Simulation summary

With HISS, we obtain for the Al_Si-C_Si complex in alpha-quartz silica (total magnetization (μB): 2 for q = +1, 1 for q = 0) (remark: this method missed its lab check) a (+/0) defect level above the top of the valence band of 1.03 eV and a donor ionization energy (+/0) of 7.95 eV.

Calculations on the Zr_Ga-H_i complex in β-gallium oxide (C2/m) (ground-state configuration in each charge state) with DFT (r2SCAN) (remark: the pair may not be bound; not checked against measurements) yield a (2+/0) defect level above the top of the valence band of 2.86 eV, a pressure coefficient of the energy separation from the VBM up to the (+2/0) level of 3 meV/GPa and a d[E_C − ε(+2/0)]/dP of 42 meV/GPa.

Calculations on the point defect Va_O in theta-alumina (C2/m) (O site with 3 Al ligands, mean bond length 1.83 Å, net spin moment 0 μB when the charge is +2 and 1 μB when it is +1) with DD-r²SCAN (remark: one charge is never the lowest (negative U)) yield a (2+/+) defect level above the top of the valence band of 4.75 eV and a (2+/+) defect level below the bottom of the conduction band of 3.90 eV.

With hybrid DFT (HSE06), we obtain for the Mg_Al-H_i complex in rhombohedral perovskite lanthanum aluminate (ground-state configuration in each charge state) (remark: not checked against measurements) a (0/2-) defect level above the top of the valence band of 4.47 eV.

With DD-RSH-CAM, we obtain for Pb on Nb's site in B-Nb2O5 (C2/c) (remark: spin-orbit coupling matters here, and is left out; a charge may not be stable; this method missed its lab check) a (+/0) defect level above the top of the valence band of 1.66 eV, a donor ionization energy (+/0) of 3.15 eV, an acceptor ionization energy (0/-) of 1.81 eV and a (0/-) defect level below the bottom of the conduction band of 3.01 eV.

Calculations on Te on Se's site in cristobalite-like GeSe2 (I-42d) with DD-RSH-CAM yield a (+/0) defect level above the top of the valence band of 0.34 eV, a donor ionization energy (+/0) of 2.51 eV, a (0/2-) defect level above the top of the valence band of 2.43 eV and a (0/2-) defect level below the bottom of the conduction band of 0.43 eV.

With hybrid DFT (HSE06), we obtain for the point defect Na_Al in ordered AlSb0.75As0.25 (P-43m) (alloy with ordered site occupancies) (remark: not converged with the cell's size; spin-orbit coupling matters here, and is left out) an acceptor ionization energy (0/-) of 0.28 eV and a (0/-) defect level below the bottom of the conduction band of 1.15 eV.

Calculations on interstitial W in a bond-switching model of normal-density amorphous SiO2 (ground-state site in each structural model, averaged over models) with HSE06 on r²SCAN geometries (remark: not checked against measurements; the glass is a bond-switching model) yield a (3+/2+) defect level above the top of the valence band of 1.39 eV, a (2+/+) defect level above the top of the valence band of 3.11 eV and a (+/0) defect level above the top of the valence band of 4.07 eV.

Calculations on Be on Dy's site in Dy2O3 (Ia-3) (on the 8a site with 6 O neighbours at a mean 2.28 Å) with r²SCAN with HSE06 band edges (remark: the host's gap may be too narrow; the carriers probably lie mostly on the host's atoms; this method missed its lab check; 4f levels left out) yield a (3+/2+) defect level above the top of the valence band of 0.73 eV and a (3+/2+) defect level below the bottom of the conduction band of 4.72 eV.

With dielectric-dependent range-separated hybrid r²SCAN, we obtain for a pair of N-on-S defects facing each other across a suspended 2H-MoS2 monolayer (remark: a charge is only barely stable; such values missed their lab check) a (+/0) defect level above the top of the valence band of 0.07 eV, a donor ionization energy (+/0) of 2.68 eV and a (+1/0) charge transition level relative to the vacuum level of -6.59 eV.

With HISS, we obtain for the point defect C_O in A-lanthanum oxide (total spin moment of 0 μB in the +4 charge state and 1 μB in the +3 charge state, with a metastable structure in the +3 charge state) (remark: it has rearranged away from the named sites; one charge is never the lowest (negative U); this method missed its lab check) a (4+/3+) defect level above the top of the valence band of 3.84 eV and a (4+/3+) defect level below the bottom of the conduction band of 2.05 eV.

Calculations on substitutional vanadium on the Y site in bixbyite yttrium oxide (Y site with 6 O ligands, mean bond length 2.28 Å, net spin moment 2 μB when the charge is 0 and 3 μB when it is -1) with HISS (remark: this method missed its lab check) yield an acceptor ionization energy (0/-) of 4.53 eV and a (0/-) defect level below the bottom of the conduction band of 1.89 eV.

Calculations on Mo on Sb's site in stibnite Sb2S3 (Pnma) (on the 4c site with 5 S neighbours at a mean 2.70 Å) with r²SCAN+rVV10 with HSE06 band edges (remark: less sure for a partly filled d or f shell; the carriers may be the host's own) yield a (0/2-) defect level above the top of the valence band of 1.46 eV and a (0/2-) defect level below the bottom of the conduction band of 0.37 eV.

Calculations on the point defect Nb_Ga in CuAu-I ordered In0.5Ga0.5As (alloy with ordered site occupancies, energetically preferred defect structure taken separately for each charge) with hybrid DFT (HSE06) (remark: not checked against measurements) yield a (+/0) defect level above the top of the valence band of 0.40 eV, a pressure coefficient of the energy separation from the VBM up to the (+1/0) level of -2 meV/GPa and a d[E_C − ε(+1/0)]/dP of 106 meV/GPa.

Calculations on the point defect Ni_Zn in zinc telluride (ZnTe) (F-43m) (ground-state configuration in each charge state) with DFT (r2SCAN) (remark: not checked against measurements) yield an acceptor ionization energy (0/-) of 0.89 eV, a pressure coefficient of the energy separation from the VBM up to the (0/-1) level of -26 meV/GPa and a d[E_C − ε(0/-1)]/dP of 127 meV/GPa.

With HISS, we obtain for Ca on Ga's site next to P on N's site in wurtzite GaN (P63mc) (net spin 0 μB at charge +1 and 1 μB at charge 0, in a metastable form at charge +1) (remark: it has rearranged away from the named sites; this method missed its lab check) a (+/0) defect level above the top of the valence band of 0.96 eV and a donor ionization energy (+/0) of 3.10 eV.

With r²SCAN with HSE06 band edges, we obtain for the point defect Fe_i in ordered AlSb0.125As0.875 (F-43m) (alloy with ordered site occupancies) (remark: a lower state may be missing; less sure for a partly filled d or f shell; a charge may not be stable) a (2+/+) defect level above the top of the valence band of 0.14 eV and a (2+/+) defect level below the bottom of the conduction band of 1.52 eV.

Calculations on the point defect Ca_B in zinc blende boron arsenide with G₀W₀@r²SCAN + r²SCAN relaxation energies (remark: not converged with the cell's size; not checked against measurements) yield a (+/0) defect level above the top of the valence band of 0.48 eV and an acceptor ionization energy (0/-) of 0.86 eV.

Calculations on substitutional vanadium on the Cd site in ordered Mg0.75Cd0.25Te (P-43m) (alloy with ordered site occupancies) with r²SCAN+rVV10 with HSE06 band edges (remark: spin-orbit coupling matters here, and is left out; less sure for a partly filled d or f shell; the host's gap may be too narrow; this method missed its lab check) yield a (+/0) defect level above the top of the valence band of 1.20 eV and a donor ionization energy (+/0) of 1.55 eV.

With r²SCAN+rVV10+SOC, we obtain for an W-for-Hf substitution with an adjacent S vacancy in isolated monolayer 1T-HfS2 (remark: such values missed their lab check) a (2+/+) defect level above the top of the valence band of 0.42 eV, a (2+/+) defect level below the bottom of the conduction band of 1.15 eV, a (+2/+1) charge transition level relative to the vacuum level of -6.23 eV, a (+/0) defect level above the top of the valence band of 1.24 eV, a donor ionization energy (+/0) of 0.33 eV and a (+1/0) charge transition level relative to the vacuum level of -5.40 eV.

When ZnS (phase not stated) is measured, the defect level above the valence band is 2.78 eV (for Cr, single acceptor (0/-), optical value). With hybrid DFT (HSE06), we obtain for the point defect Cr_Zn in sphalerite (zinc sulfide) (ground-state configuration in each charge state) (remark: not checked against measurements) an acceptor ionization energy (0/-) of 2.70 eV, a pressure coefficient of the energy separation from the VBM up to the (0/-1) level of -2 meV/GPa and a d[E_C − ε(0/-1)]/dP of 65 meV/GPa.

With hybrid DFT (HSE06), we obtain for the point defect Ag_Ga in ordered Ga0.125Al0.875N (Cm) (alloy with ordered site occupancies) (remark: less sure for a partly filled d or f shell; the host's gap may be too narrow) a (+/0) defect level above the top of the valence band of 0.94 eV, a donor ionization energy (+/0) of 4.29 eV, an acceptor ionization energy (0/-) of 1.73 eV, a (0/-) defect level below the bottom of the conduction band of 3.50 eV, a (-/2-) defect level above the top of the valence band of 2.46 eV and a (-/2-) defect level below the bottom of the conduction band of 2.76 eV.

Calculations on the point defect Ta_i in ordered Mg0.125Zn0.875Se (F-43m) (alloy with ordered site occupancies) with hybrid DFT (HSE06) (remark: a lower state may be missing; spin-orbit coupling matters here, and is left out; less sure for a partly filled d or f shell; the host's gap may be too narrow; this method missed its lab check) yield a (3+/2+) defect level above the top of the valence band of 0.44 eV, a (3+/2+) defect level below the bottom of the conduction band of 2.05 eV, a (2+/+) defect level above the top of the valence band of 2.09 eV and a (2+/+) defect level below the bottom of the conduction band of 0.41 eV.

With DFT (r2SCAN), we obtain for the F_C-Va_C complex in 4H-silicon carbide (both defects at cubic (k) sites of the C sublattice, net magnetic moment 0 μB at q = +3 and 1 μB at q = +2, not the lowest-energy form but a metastable one at q = +3) (remark: this method missed its lab check) a (3+/2+) defect level above the top of the valence band of 0.50 eV and a (3+/2+) defect level below the bottom of the conduction band of 2.10 eV.

With HISS, we obtain for the C_O-Va_O complex in monoclinic hafnium oxide (on O bonded to 4 Hf at 2.20 Å on average and O bonded to 3 Hf at 2.08 Å on average, magnetization 1 μB per cell at charge -1 and 0 μB per cell at charge -2, not the lowest-energy form at charge -2) (remark: this method missed its lab check) a (-/2-) defect level above the top of the valence band of 5.65 eV and a (-/2-) defect level below the bottom of the conduction band of 0.92 eV.

With DD-RSH-CAM, we obtain for the point defect Mg_Al in ordered In0.25Al0.75P (P-43m) (alloy with ordered site occupancies) (remark: not converged with the cell's size; this method missed its lab check) an acceptor ionization energy (0/-) of 0.20 eV and a (0/-) defect level below the bottom of the conduction band of 2.35 eV.

With DFT (r2SCAN), we obtain for the F_O-Va_In complex in cubic indium oxide (In site with 6 O ligands, mean bond length 2.19 Å, net spin moment 1 μB when the charge is +1 and 0 μB when it is 0) (remark: one charge is never the lowest (negative U); this method missed its lab check) a (+/0) defect level above the top of the valence band of 1.06 eV and a donor ionization energy (+/0) of 0.61 eV.

Calculations on an extra Y atom in fluorosilicate glass (SiOF) with 7% F (mean over cells' lowest sites) with HSE06 on r²SCAN geometries (remark: not checked against measurements; the glass is a bond-switching model) yield a (3+/+) defect level above the top of the valence band of 3.00 eV.

With DFT (r2SCAN), we obtain for C on As's site next to a vacancy of Ga in zinc-blende GaAs (F-43m) (net spin 2 μB at charge -2 and 1 μB at charge -3) (remark: the pair isn't bound at some charges; this method missed its lab check) a (2-/3-) defect level above the top of the valence band of 0.52 eV and a (2-/3-) defect level below the bottom of the conduction band of 0.43 eV.

With r²SCAN with HSE06 band edges, we obtain for the point defect Ba_In in ordered In0.5Al0.5P (P-4m2) (remark: this method missed its lab check) a (+/0) defect level above the top of the valence band of 0.46 eV, a donor ionization energy (+/0) of 1.80 eV, an acceptor ionization energy (0/-) of 0.81 eV and a (0/-) defect level below the bottom of the conduction band of 1.46 eV.

Calculations on the point defect In_Bi in Aurivillius-phase strontium bismuth tantalate (Cmc21) with r²SCAN with HSE06 band edges (remark: a lower state may be missing; the host's gap is unsure) yield a (0/2-) defect level above the top of the valence band of 3.36 eV and a (0/2-) defect level below the bottom of the conduction band of 0.41 eV.

Calculations on the point defect W_Mg in normal spinel magnesium aluminate with r²SCAN with HSE06 band edges (remark: spin-orbit coupling matters here, and is left out; less sure for a partly filled d or f shell; a charge may not be stable; the host's gap may be too narrow) yield an acceptor ionization energy (0/-) of 6.46 eV, a (0/-) defect level below the bottom of the conduction band of 0.72 eV, a (-/2-) defect level above the top of the valence band of 6.55 eV and a (-/2-) defect level below the bottom of the conduction band of 0.64 eV.